First-principles data

Calculations on a platinum substitutional in germanium-I (ground-state configuration in each charge state) with DFT-HSE06 (remark: the spin is unsure) yield a relaxation volume of the defect with charge -1, electron chemical potential at the VBM of -0.5 Å3, a relaxation volume (charge state -1, electron reservoir at the CBM) of -8.6 Å3, a min. slope of formation energy vs. (001) biaxial tensile strain across orientational variants of the defect, q = -1, E_F = VBM of -104 meV/%, a largest (most positive) strain derivative of the formation energy among defect orientations, (001) biaxial tension, charge state -1, Fermi level at the valence band maximum of 56 meV/%, a lowest slope of formation energy vs. tensile strain among defect orientations, uniaxial stress along [110], charge -1, Fermi level at the valence band maximum of -95 meV/% and a maximum strain derivative of the defect formation energy over orientations, uniaxial tension along [110], charge state -1, Fermi level at the VBM of 28 meV/%.

Calculations on an O atom (bonded to 1 In, 1 Ga and 1 Zn; 3.49 Å from the defect) at an O vacancy holding one H (charge -1; as H on metal; the missing O was bonded to 1 In, 2 Ga and 1 Zn; nearest metals Ga at 1.5 Å, Zn at 1.7 Å, In at 2.4 Å, Ga at 2.5 Å and Ga at 2.9 Å) in InGaZnO4 (amorphous) with LAK on r2SCAN geometries (remark: such values missed their lab check; a learned potential made the glass; it may ionize in a larger cell; metals trap two of the electrons, and in HSE06 such forms are almost never as stable as charge +1) yield a ¹⁷O quadrupolar coupling constant C_Q of 5.07 MHz.

With PBEsol on r2SCAN geometries, we obtain for dissolved Sn in Mo3Al (space group Pm-3n) (rich limits set by the pure elements or spontaneous vacancies, ignoring other compounds) (remark: the same calculation in r2SCAN missed its lab check; this route is in doubt) a Q (V_Mo mechanism, equilibrium, Mo-rich, from the most stable site) of 7.86 eV and an activation energy for Mo-vacancy-mediated diffusion at equilibrium under Al-rich conditions, referenced to the most stable site of 6.27 eV.

With r2SCAN+rVV10, we obtain for a C atom (in C2H6GaO; bonded to 3 H and O) of the adsorbed product of the step O-GaMe2* + N2O → O-GaMe(OMe)* + N2 (earlier: GaMe3 binds at O-H and loses Me as CH4) on (010) β-Ga2O3 hydroxylated to 5.8 bridging and 5.8 terminal OH/nm² (coverage 0.73 × 10¹⁴ cm⁻²) (remark: the product may have lower forms) a minimum C–H bond length of 1.09 Å, a largest bond length d(C–H) of 1.10 Å, a length of the C–O bond of 1.44 Å and a perpendicular height above the outermost heavy atom of the adsorbate-free substrate of 0.9 Å.

With ωB97M-V//ωB97X-D3(BJ), we obtain for the gas-phase dissociative ionization e⁻ + SnF(hmds) → SnF + hmds⁺ (rearranged) + 2 e⁻ (hmds: bis(trimethylsilyl)amido) (remark: not checked against measurements) an E_th (thermochemical, 0 K) of 9.13 eV.

Calculations on the metathesis reaction InH(CH3)2 + BH3 → InH2(CH3) + BH2CH3 in the gas phase with ωB97M-V//ωB97X-D3(BJ) (remark: not checked against measurements) yield a reaction enthalpy ΔH_r (298 K) of -37.1 kJ mol⁻¹, a Gibbs free energy change for the reaction at 100 °C and 1 bar of -43.8 kJ mol⁻¹, a Gibbs free energy change for the reaction at 200 °C and 1 bar of -46.0 kJ mol⁻¹, a Gibbs free energy change for the reaction at 300 °C and 1 bar of -48.2 kJ mol⁻¹ and a Gibbs free energy change for the reaction at 400 °C and 1 bar of -50.5 kJ mol⁻¹.

With r2SCAN molecular dynamics, we obtain for a primary knock-on aluminum atom in aluminum antimonide (space group F-43m, No. 216) (144-atom simulation box at 0 K, individual trajectory at recoil energy 15.7 eV, 4 bonded Sb neighbours, impulse along [1 1 0.17] at 28° to the direction towards one of them, Al atom 4.3 Å forward along the recoil axis and 0.5 Å off it) a potential energy relative to the perfect crystal at 36 fs of 4.23 eV, a potential energy relative to the perfect crystal at 53.74 fs of 9.04 eV, a potential energy relative to the perfect crystal at 81.68 fs of 7.98 eV, a potential energy relative to the perfect crystal at 122.09 fs of 10.54 eV, a potential energy relative to the perfect crystal at 182.39 fs of 13.07 eV and a potential energy relative to the perfect crystal at 273.4 fs of 10.55 eV.

With r2SCAN-D4//ωB97X-D3(BJ), we obtain for the gas-phase dissociative electron attachment e⁻ + LaEt2(OH) → LaEt2⁻ (rearranged) + OH (remark: not checked against measurements) an E_th (thermochemical, 0 K) of 4.66 eV.

With DFT-r2SCAN, we obtain for interstitial Cu in amorphous Ta2N (atom relaxed after insertion at the largest voids, unweighted mean over sites) (remark: this method missed its lab check; a learned potential made the glass; an estimate, as the glass settled further at some sites; single hops understate the barrier to diffusion) a transition-state solution energy for the easiest hop, relative to bulk copper of 1.92 eV.

With rev-vdW-DF2 with HSE06 band edges, we obtain for rhenium incorporated on the bismuth sublattice in BiSbTe3 (space group P2/m, No. 10) (ordered compound, μ_i set to the pure elements) (remark: an unsure finite-size correction; not checked against measurements) a formation energy ΔE_f with the Fermi level at the center of the bandgap of 2.44 eV and an equilibrium charge state for a mid-gap Fermi level of 1 e.

With PBEsol on HSE06 geometries, we obtain for hafnium incorporated on the aluminum sublattice in wurtzite aluminum nitride (charge -1, spin 1, about Cs symmetry, nucleus: Al with 4 N at 1.87 to 1.90 Å, 3.07 Å from the atom with the most spin) (remark: the ground state is unsure; the isotropic part lacks core polarization) a ²⁷Al Fermi contact coupling A_iso of 20.0 MHz and a ²⁷Al dipolar hyperfine coupling b (A_∥ = a_iso + 2b) of -0.25 MHz.

With r2SCAN+rVV10 on rescaled PBEsol geometries, we obtain for 10-atom rhodium nanoislands of triangular shape supported on the (111)-oriented surface of rhodium (space group Fm-3m, No. 225) (one enclosed by square-microfacet (A) steps and the other by triangular-microfacet (B) steps, both one atom high on bulk lattice sites, without reconstruction, 6×6 slab supercell) (remark: not checked against measurements; run without spin, though the metal is nearly magnetic; includes the corners and the periodic images) an energy difference between A-step and B-step islands (E_A − E_B) of 569 meV and an island energy difference ΔE (A-type minus B-type steps) normalized by the perimeter in atomic spacings of 42.4 meV.

Calculations on an ordered monolayer of the sulfonic acid C4H10O3S (R-SO3H → RSO3* + H*, R = butyl, H* on a surface anion) on clean MgO(100) surface (1-molecule cell, 3.79 molecules/nm²) with BEEF-vdW on rev-vdW-DF2 geometries (remark: not checked against measurements) yield an energy change per molecule on reaction of the gas with the uncoated surface (negative if energy is released) of -1.59 eV.

With r2SCAN on r2SCAN+rVV10 geometries, we obtain for a Si atom (in H8NSi3; bonded to 3 H and N) of reacted trisilylamine (split into H8NSi3 (on Cu) and H (on Cu)) on clean (100) surface of copper (coverage 0.99 × 10¹⁴ cm⁻²) (remark: other products may be lower) an atoms-in-molecules (AIM) charge on Si in the ground state of 2.70 e, a final-state partial charge on Si from Bader analysis, including the charge of the core hole of 1.77 e and an adsorbate Bader electron gain in the core-hole state (overstates charge transfer) of 0.66.

Calculations on the protolytic elimination of HF from MoF5 + N2H4 to form Mo(NH2NH)F4 in the gas phase with transition-state theory with Eckart tunneling on ωB97M-V//ωB97X-D3(BJ) (remark: this method missed its lab check on rates; overstated, as the saddle lies below the reactants) yield a log₁₀ of the rate coefficient in cm³ molecule⁻¹ s⁻¹ at 100 °C in the high-pressure limit of -10.3, a log₁₀ of the rate coefficient in cm³ molecule⁻¹ s⁻¹ at 200 °C in the high-pressure limit of -11.3, a log₁₀ of the rate coefficient in cm³ molecule⁻¹ s⁻¹ at 300 °C in the high-pressure limit of -11.9 and a log₁₀ of the rate coefficient in cm³ molecule⁻¹ s⁻¹ at 400 °C in the high-pressure limit of -12.4.

Calculations on Al3Sc (space group Pm-3m) (L12 structure, under a constant hydrostatic pressure of 8 GPa, in tension along [100], other stresses relaxed, stress and strain counted from the hydrostatic state) with DFT-PBEsol (remark: past the first instability in r2SCAN) yield a true stress σ at a tensile strain of 47.5% of 26.3 GPa, a true stress σ at a tensile strain of 50% of 26.2 GPa, a true stress σ at a tensile strain of 52.5% of 26.1 GPa, a true stress σ at a tensile strain of 55% of 25.9 GPa and a true stress σ at a tensile strain of 57.5% of 25.6 GPa.

With DFT-r2SCAN, we obtain for Zr on Si's site near Si on Co's site in cobalt disilicide (space group Fm-3m, No. 225) a displacement of the Zr atom from the nearest ideal Si lattice site of 0.09 Å.

With r2SCAN on r2SCAN+rVV10 geometries, we obtain for substitutional Sr on the Hf site with a paired O vacancy at the 180° domain boundary on the (100) plane in polar Pca2₁ Hf0.5Zr0.5O2 (in-register polar layers, opposite tetragonal pattern on each side, c-axis alternating cation layers, defect charge 0, non-polar parent-cell positions (0, 0, 0) and (0.25, -0.25, 0.25), 3-fold-coordinated O site, 1 defect/51 Å² of wall, O traversing the cation plane during wall motion) (remark: not checked against measurements) an E_b of the pristine domain wall (same wall area) of 0.105 eV.

Calculations on intralayer interstitial Mn in free-standing monolayer MoTe2 (2H phase) with rev-vdW-DF2 (remark: not checked against measurements) yield a binding energy of the free neutral atom to the sheet (positive if bound) of 2.87 eV.

Calculations on an O atom (bonded to 3 In and 1 Zn; 2.52 Å from the defect) at an O vacancy (charge +2; the missing O was bonded to 2 In and 1 Zn; nearest metals In at 2.1 Å, Zn at 2.4 Å, In at 3.0 Å, Zn at 3.0 Å and In at 3.2 Å) in In-Zn-O in the amorphous phase (In:Zn at. ratio 2:1) with DFT-r2SCAN (remark: not checked against measurements; a learned potential made the glass; includes a lasting rearrangement of the glass; without the cell's charged background, about 0.2 eV higher per unit of positive charge; with the core hole its sign may differ) yield an initial-state O 1s core-level shift (CLS) from the mean O binding energy in the defect-free film of 0.52 eV and an O 1s binding energy shift in the initial-state approximation, relative to the same atom without the defect of 0.61 eV.

Calculations on near-interface N_O in an a-HfO2/a-InGaZn4O7 stack (0.2 Å deep in the a-InGaZn4O7 layer measured from interface 2, bonded to 2 Hf and 1 Zn) with HISS (remark: one site in one model; includes a wider rearrangement of the stack; not converged with the cell's size; the same calculation in HSE06 missed its lab check) yield a U_eff = E(q+1) + E(q−1) − 2E(q) at q = +4 of 1.35 eV, a U_eff = E(q+1) + E(q−1) − 2E(q) at q = +3 of 0.78 eV and a U_eff = E(q+1) + E(q−1) − 2E(q) at q = +2 of -0.74 eV.

With r2SCAN+rVV10, we obtain for HF-adsorbed fluorinated m-HfO2(-111) (rearranged, with surface F, 3.1 HF/nm²) (1.31 nm² supercell) (remark: a rebuilt layer, which a real surface needn't reach; from a provisional projection) an average H–O ICOHP of added H bonded to 1 O of -9.08 eV and a ⟨ICOBI⟩(H–O), added H, CN_O = 1 of 0.72.

Calculations on F_i diffusion in Ni2Al3 (space group P-3m1, No. 164) (1 bar F2 atmosphere, fastest transport direction, lying in the (001) plane, ideal dilute solution assumed, compound formation excluded) with PBEsol + harmonic transition-state theory on rescaled r2SCAN geometries and vibrations (remark: not checked against measurements; the barrier within one plane is at rougher settings; one saddle of the network is mostly a move of host atoms, with an assumed prefactor; one hop wasn't confirmed by a DFT saddle, so a barrier may be higher; reaching this path from the most stable site may cost more; beyond the dilute limit, so only a formal value) yield a log10 permeability in atoms/(m·s) at 100 °C of 37.9, a log10 permeability in atoms/(m·s) at 400 °C of 29.0 and a log10 permeability in atoms/(m·s) at 800 °C of 25.0.

With DFT-PBEsol, we obtain for the band of the scissor of CH2 bonded to C and O (one mode per cell) at the reacting site after the step O-H* + SiMe3(OEt) → O-SiMe2(OEt)* + CH4 on α-cristobalite SiO2(101) slab bearing 4.9 single silanols (≡Si-OH) per square nanometer of surface (1.6 nm² surface cell) (remark: such values missed their lab check in r2SCAN+rVV10; the product may have lower forms) a harmonic frequency of 1439 cm⁻¹.